First-principles data

- AuCu$_4$Ag$_2$In$_2$ (#12): DFT (r2SCAN) (remark: doubtful: the cell and its end members may not have kept one structure) mixing energy relative to AuAg$_6$In$_2$ and AuCu$_6$In$_2$ in the C2/m structure 38.60 meV per atom